First-principles data

NiCuSn2 (#164)
functional: r2SCAN
interband ε2 (0.5 eV): 59
interband ε2 (0.75 eV): 35
interband ε2 (1 eV): 28
interband ε2 (1.25 eV): 20
interband ε2 (1.5 eV): 18
interband ε2 (2 eV): 21

In7Sn3 (C2/m)
functional: r2SCAN
interband ε2 (3 eV): 9.3
interband ε2 (5 eV): 1.8

V4Cr2Ga (R-3m)
functional: r2SCAN
interband ε2 (0.5 eV): 57
interband ε2 (0.75 eV): 55
interband ε2 (1 eV): 46
interband ε2 (1.25 eV): 34
interband ε2 (1.5 eV): 26
interband ε2 (2 eV): 26

Hf5Rh4Cu (P4/mmm)
functional: r2SCAN
interband ε2 (0.5 eV): 58
interband ε2 (0.75 eV): 45
interband ε2 (1 eV): 36
interband ε2 (1.25 eV): 22
interband ε2 (1.5 eV): 18
interband ε2 (2 eV): 9.2

SrAuSn4 (Cmcm)
functional: r2SCAN
interband ε2 (0.5 eV): 62
interband ε2 (0.75 eV): 53
interband ε2 (1 eV): 36
interband ε2 (1.25 eV): 29
interband ε2 (1.5 eV): 26
interband ε2 (2 eV): 26

NiV2Se4S2 (#12)
functional: r2SCAN+rVV10
interband ε2 (0.5 eV): 8.0
interband ε2 (0.75 eV): 13
interband ε2 (1 eV): 14
interband ε2 (1.25 eV): 12
interband ε2 (1.5 eV): 13
interband ε2 (2 eV): 14

ScPd9Ga2 (#123)
functional: r2SCAN
interband ε2 (3 eV): 13
interband ε2 (5 eV): 6.2

MgCo2Sn4 (#166)
functional: r2SCAN
interband ε2 (0.5 eV): 50
interband ε2 (0.75 eV): 43
interband ε2 (1 eV): 25
interband ε2 (1.25 eV): 21
interband ε2 (1.5 eV): 19
interband ε2 (2 eV): 14